First-principles data

At the HSE06 level, Cu2CaSrO4 (space group I4/mmm) shows a calculated Eg of 0.00 eV.
At the HSE06 level, Mo2VHfN2 (space group Amm2) shows a calculated Eg of 0.00 eV.
According to HSE06+D3, helium (He) (space group Im-3m) (at 2 GPa) has a calculated Eg of 20.63 eV.
At the r2SCAN level, Al4Cu2Ni (space group Cmmm) (cell parameters taken from IrCu2Al4) shows a calculated Eg of 0.00 eV.
According to HSE06, zinc metasilicate (ZnSiO3) (space group Pmma) has a calculated Eg of 4.60 eV.
At the PBEsol level, AlGa3NAs3 (space group Pmm2) shows a calculated Eg of 0.00 eV.
According to r²SCAN+D3(BJ), TaSe5 (space group Cmcm) (at 1.5 GPa) has a calculated Eg of 0.00 eV.
At the PBEsol level, ZnPd5 (space group C2/m) shows a calculated Eg of 0.00 eV.